RPBE//r2SCAN+rVV10 predicts that the removal of one surface atom as H2O(g) on surface formed by adsorbing 8.7 HCl per nm² on hydroxylated MgO(111) with 13.1 bridging OH groups per nm² (surface area of 0.92 nm² per cell) (remark: not checked against measurements; a rebuilt layer, which a real surface needn't reach; an upper bound) has a removal energy (at the easiest site found, with any ligands taken from the surface) of 0.48 eV. rev-vdW-DF2 predicts that the fragmentation of surface-bound Mo(C6H6)2 into surface-bound Mo(C6H6) and C6H6 on the silicon-terminated (10-11) face of MoSi2 in its hexagonal form (remark: this method puts whole depositions too far uphill) has a reaction energy (each species adsorbed separately) of -2.14 eV. r2SCAN+rVV10 + harmonic transition-state theory on rescaled r2SCAN geometries and vibrations gives P interstitial migration in TaSi2 [P6222] (phosphorus substitutes for and ejects a lattice silicon atom during migration, along [001], where diffusion is fastest) (remark: not checked against measurements; one saddle of the network is mostly a move of host atoms, with an assumed prefactor; most of the impurity would be trapped at vacancies, so a measured diffusivity would be lower) a log10 of the diffusivity in m²/s (100 °C) of -17.0, a log10 of the diffusivity in m²/s (400 °C) of -12.3, a log10 of the diffusivity in m²/s (800 °C) of -10.1, an activation energy of diffusion (Arrhenius slope at 400 °C) of 0.78 eV and a log10 of the diffusion prefactor D0 in m²/s (400 °C) of -6.4. r2SCAN+rVV10 with HSE06 band edges gives Ge-site Nb (Nb_Ge) in ordered GeSe0.25S0.75 [P-1] (ordered-alloy cell, site 2i, S coordination number 3, mean interatomic distance to these S atoms 2.44 Å) a zero phonon line (electron capture at charge +1) of 1.15 eV. ωB97M-V with measured sublimation enthalpies predicts that the reaction Cu(hfac)2(g) + 7 N2O(g) → Cu(s) + 5/2 CF4(g) + 7/2 CO2(g) + 4 CO(g) + 7 N2(g) + 2 HF(g) (hfac: hexafluoroacetylacetonate) (remark: this method missed its lab check) has a reaction enthalpy at 298 K of -21.99 eV. ωB97M-V//ωB97X-D3(BJ) gives the gas-phase dissociation SbH(iPr)2⁺ → Sb(iPr)2⁺ + H (remark: not checked against measurements) a dissociation energy at 0 K of 2.12 eV. PBEsol gives the band of the bend of OH bonded to Al (the higher in wavenumber of 2 such; one mode per cell) at the reacting site before the step Al-O-H* + Hf(NMe2)4 → Al-O-Hf(NMe2)3* + HNMe2 (earlier: AlMe3 monomer binds at O-H and loses Me as CH4, then H2O replaces the grafted group's Me with OH, releasing CH4 (twice)) on alpha-cristobalite SiO2 (101) surface carrying 4.9 × 10¹⁴ single silanols/cm² (in-plane cell area of 1.6 nm²) (remark: not checked against measurements; less sure, as it couples to atoms that were held) an infrared intensity (per cell, field normal to the surface) of 0.5 km/mol. rev-vdW-DF2 predicts that the SiH3SiHSiH3 adsorbate on a tetragonal WSi2(112) slab with Si termination and a pre-existing F adlayer of 14.5 atoms nm⁻² (in-plane cell area 1.24 nm²) (remark: the surface itself rearranges; the layer rearranges into a higher form than its reference, and a lower one may exist; the layer has a lower arrangement that the search missed; may include a further rebuilding of the surface) has a shortest bond from adsorbate Si to surface Si of 2.41 Å, a longest Si-H bond length within the adsorbate of 1.50 Å and a Si-Si bond length within the adsorbate of 2.36 Å. r2SCAN predicts that Si-site Al paired with a F interstitial defect (Al_Si–F_i) in 4H-SiC (Si(h) site, total magnetization 1 μ_B (q = -1) and 0 μ_B (q = -2)) (remark: one charge is never the lowest (negative U); the pair isn't bound at some charges) has a mass-weighted displacement ΔQ between the charge states (-1/-2) of 1.73 amu^½ Å and a largest displacement of an atom between the charge states (-1/-2) of 0.23 Å. RPBE//r2SCAN+rVV10 gives a neutral Bi atom on Si's site in clean Si(001)-2×1, with its top two layers of Ge (2.36 nm² cell) (remark: r2SCAN+rVV10 missed its lab check; may include the trapping of the dopant's carrier; the reference's carrier lies at the surface, so it depends on that one's depth) a segregation energy from the ninth atomic layer to the third atomic layer (between the dimer rows) (negative if favourable) of -0.64 eV, a segregation energy from the ninth atomic layer to the fourth atomic layer (between the dimer rows) (negative if favourable) of -0.36 eV, a segregation energy from the ninth atomic layer to the fourth atomic layer (under a dimer row) (negative if favourable) of -0.29 eV and a segregation energy from the ninth atomic layer to the sixth atomic layer (negative if favourable) of -0.17 eV. HSE06 gives Cl on O's site next to N on O's site in monoclinic ZrO2 [P21/c] (charge +3, spin 1/2, on the O site with 3 Zr at a mean 2.09 Å and the O site with 3 Zr at a mean 2.09 Å, about C1 symmetry, nucleus: Cl with 4 Zr at 2.45 to 2.97 Å and 3 O at 2.62 to 2.80 Å, part of the defect, 2.99 Å from the atom with the most spin) (remark: the isotropic part lacks core polarization; in a test radical the isotropic part was over 25% off the all-electron value) a principal ³⁵Cl hyperfine value (smallest in size) of 2.78 MHz, a principal ³⁵Cl hyperfine value (middle in size) of 2.84 MHz and a principal ³⁵Cl hyperfine value (largest in size) of 6.58 MHz. ωB97X-D3(BJ) predicts that gaseous PtCpMe3 (name: (cyclopentadienyl)trimethylplatinum) has a zero-point energy of 5.341 eV. r2SCAN + T-matrix and Boltzmann transport gives Ge-site W (W_Ge) in rutile GeO2 [P42/mnm] (defects of charge +2 at 1×10²⁰ cm⁻³, no scattering by free electrons or holes, mean over crystal directions) (remark: this method missed its lab check on dopants that give free carriers; the defect's scattering is probably a little low) a lattice thermal conductivity at 300 K (with only the defect's force-constant change) of 42.3 W/(m K). HSE06 on r2SCAN+rVV10 geometries gives wurtzite GaN with Mg on 12.5% of the cation sites and W on 4.17% of the cation sites (stress-free, one quasi-random Ga40Mg6W2N48 cell, lowest unconstrained path found for polarization reversal in 48 formula units) a calculated band gap (at the transition state) of 2.41 eV. r2SCAN predicts that O-site S (S_O) in wurtzite ZnO (charge 0, C3v symmetry, local vibrational mode: the highest of 2, 2-fold degenerate, in a phonon gap) (remark: its lab check passed, but had no case like this) has a harmonic wavenumber of 360 cm-1 and a harmonic wavenumber (³⁴S in place of ³²S at the defect's S) of 352 cm-1. HISS gives Ga-site Si paired with a F interstitial defect (Si_Ga–F_i) in InGaZnO4 [P2/m] (ordered cations, spin moment of 1 μB in the +1 charge state and 0 μB in the 0 charge state, with the 0 state in a metastable geometry) (remark: the same atoms are lower as another defect; such values missed their lab check) a vertical emission energy if radiative (electron capture at charge +1) of 0.72 eV and a vertical photoionization energy (hole release from charge +1) of 3.33 eV. r2SCAN gives an H atom (neighbours In at 1.89 Å (which has 4 O), In at 1.99 Å (5 O); nearest O at 2.59 and 2.83 Å) at an O vacancy holding one H (charge 0; as H on metal; the missing O was bonded to 2 In and 1 Ga; nearest metals Ga at 2.0 Å, In at 2.0 Å, In at 2.1 Å, In at 3.7 Å and Ga at 3.7 Å) in indium gallium oxide (amorphous, 1 In per 1 Ga) (remark: a learned potential made the glass; it may ionize in a larger cell; this form is never the stable one in HSE06) a net s spin on the atom (in its PAW sphere) of 0.032 electrons. harmonic transition-state theory on rev-vdW-DF2 gives the reaction Si3H8* → SiH3SiHSiH3* + H* on Si-terminated PtSi(011) (axes b < a < c) precovered with 3.8 CH3 per nm² (in-plane cell area 1.58 nm²) (remark: this method missed its lab check on clean surfaces' barriers) a log10 of the forward rate constant in s⁻¹ (200 °C) of 10.4, a log10 of the forward rate constant in s⁻¹ (300 °C) of 10.7, a log10 of the forward rate constant in s⁻¹ (400 °C) of 10.9, a log10 of the backward rate constant in s⁻¹ (300 °C, per site at unit coverages) of -0.1 and a log10 of the reaction probability per collision from the gas (300 °C, if the layer doesn't block it) of -1.5. r2SCAN+rVV10 on rescaled r2SCAN geometries predicts that O at a vacancy trap on the Si sublattice of NbSi2 [P6222] (O coordinated by 1 Si, vacancy formation energy included, O from H2O releasing H2, removed Si referenced to elemental Si) (remark: not checked against measurements) has a solution energy (without zero-point energy) of 2.86 eV and a solution energy (with zero-point energy from r2SCAN) of 2.63 eV. PBEsol on HSE06 geometries gives a Cr interstitial defect (Cr_i) in Ge-I (at the measured lattice, charge +1, spin 5/2, about Td symmetry, nucleus: Ge with 4 Ge at 2.43 to 2.51 Å and 1 Cr at 2.58 Å, 2.58 Å from the atom with the most spin, mean of 4 alike) (remark: the isotropic part lacks core polarization) an isotropic ⁷³Ge hyperfine coupling a of 2.34 MHz and an axial ⁷³Ge hyperfine coupling b (A∥ = a + 2b) of 0.37 MHz. B3LYP-D4/C-PCM predicts that the first transition state in the aqueous cleavage of the Si-Si bond of SiH(SiH3)2-SiH3 (a cluster model of silicon) by OH⁻ (4 further explicit waters, etchant at 1 mol/L, associative path; at this point: Si-O forms) has a Si-Si distance (bond to the leaving group) of 2.343 Å, a magnitude of the imaginary frequency of 81 cm-1, a Si-O distance (forming bond) of 2.126 Å and an angle between the forming bond and the bond to the leaving group of 86 degrees. r2SCAN predicts that As on Si's site near the interface of SiO2 on Si(001) (model 3) (1.6 Å into the amorphous SiO2 from interface 2, at a site bonded to 4 O) (remark: one site in one model; not converged with the cell's size; the same calculation in HSE06 missed its lab check) has a transition level above valence band of Si (+1/0) of 0.20 eV. PBEsol ΔSCF on HSE06 geometries predicts that an added F atom (bonded to 1 Al at 1.78 Å; 0.5 Å into the amorphous Al2O3 from the interface at the Ga face (0001) of GaN) at an O vacancy with added 2 F (charge 0; 0.7 Å into the amorphous Al2O3 from the interface at the Ga face (0001) of GaN) in a stack of Al2O3 on (0001)-oriented GaN (remark: atoms' shifts narrowly missed their lab check; one small model of the interface; the glass has partly ordered) has a core-level F 1s binding energy (from the valence band maximum of GaN, calibrated to one measured line) of 683.97 eV. HSE06 ΔSCF on r2SCAN+rVV10 geometries gives a surface F atom (bonded to 3 Hf; 3.6 Å below the adsorbate-free surface's top heavy atom; one of 2 alike) beside intact adsorbed HfI4 on HfO2(-111) (monoclinic, fluorinated, F coverage 18.3 nm⁻²) (0.76 nm⁻² coverage) (remark: its lab check passed, but had no case like this; the surface is metastable, as it has a lower form; at best metastable, as a reacted form is lower; a bond of the surface opens) a core-level F 1s binding energy (from the vacuum level of the adsorbate-free surface, calibrated to one measured line) of 692.65 eV. ωB97M-V/SMD//B3LYP-D4 gives the second intermediate in the aqueous cleavage of the Si-Si bond of SiF3-Si(SiH3)(GeH3)2 (a cluster model of SiGe) by OH⁻ (3 further explicit waters, etchant at 1 mol/L, associative path; at this point: with the bond broken and a new group on the center) an intrinsic atomic orbital charge on the central Si of 2.12 e, an intrinsic atomic orbital charge on the leaving Si of -0.43 e and a Si-O Wiberg bond order (new bond) of 0.87. r2SCAN predicts that polar orthorhombic Hf0.5Zr0.5O2 (space group Pca2_1) with 6.25% of the cations replaced by Mg and 6.25% by W (stress-free, single Hf14Zr14Mg2W2O64 special quasirandom structure, collective polarization reversal through the Pbcm intermediate with oxygen crossing the cation planes) (remark: not checked against measurements) has a switching barrier of 146.6 meV per formula unit, an energy of the reversed state relative to the start, with the dopants left in place of 3.1 meV per formula unit and a spontaneous polarization (half the charge switched along c) of 70.8 μC/cm². r2SCAN + Kubo-Greenwood on PBEsol geometries predicts that randomly distributed substitutional Cl on Si sites in Ni2Si [Pnma] (Si-site fraction 19%, overall site fraction 6.2/100, no phonons, direction-averaged) (remark: many defects may have changed form on relaxing) has a residual resistivity of 134 μΩ cm and a residual resistivity per defect concentration of 21 μΩ cm per % of sites. r2SCAN gives an added Ga atom in a-Ru37Ta37N26 (initial guess: largest voids, structure relaxed, mean across sites) (remark: a learned potential made the glass) a Bader charge of Ga (at rest) of -0.01 e, a Bader volume of Ga (at rest) of 14.4 Å³, a magnetic moment of Ga (at rest) of 0 μB and a distance from Ga to its nearest atom (at rest) of 2.29 Å. rev-vdW-DF2 gives breakdown of Al(CH3)2F already adsorbed on platinum (111) into Al(CH3)F* and CH3* (remark: further bonds break past the saddle) a Al-C distance in the transition state (breaking bond) of 2.93 Å, a magnitude of the transition state's imaginary frequency (rigid slab) of 88 cm-1, a net Bader charge on the adsorbate in the transition state of 1.24 e and a zero-point correction to the forward barrier of -0.01 eV. optB86b-vdW gives a parallel bilayer of GaSe-type AlTe in AbbA BccB stacking (stacking sequence read from the bottom up, capital letters denote anions) (remark: not checked against measurements) a valence band maximum relative to the vacuum above of -5.200 eV and a conduction band minimum relative to the vacuum above of -3.768 eV. HSE06 gives a substitutional Os dopant (Os_C) in cubic diamond (C) (charge -1, spin 1/2, about C3v symmetry, nucleus: C with 4 C at 1.50 to 1.56 Å and 1 Os at 2.49 Å, 2.49 Å from the atom with the most spin, mean of 3 alike) a principal ¹³C hyperfine value (smallest in size) of -9.47 MHz, a principal ¹³C hyperfine value (middle in size) of -10.5 MHz, a principal ¹³C hyperfine value (largest in size) of -12.1 MHz and a core-polarization part of the isotropic ¹³C hyperfine coupling of 1.07 MHz. optB88-vdW//rev-vdW-DF2 gives AlH(CH3)2* dissociation to Al(CH3)2* + H* on the Al/Sc termination of Al3Sc(111), Cp-precovered at 3.0 nm⁻² (in-plane cell area 2.03 nm²) (remark: the same calculation in rev-vdW-DF2 missed its lab check on clean surfaces' barriers; the surface itself rearranges; may include a further rebuilding of the surface) an activation barrier from the adsorbed reactant of 0.18 eV, a reverse activation barrier from the separately adsorbed products of 0.33 eV and an energy of the transition state relative to the gas-phase reactant of -1.24 eV.